Computed values

| compound | space group | method | calculated band gap [eV] |
|---|---|---|---|
| NaOH | Pbcm, No. 57 | HSE06 | 5.39 |
| Mg₂SiS₄ | Fd3̄m, No. 227 | HSE06 | 2.25 |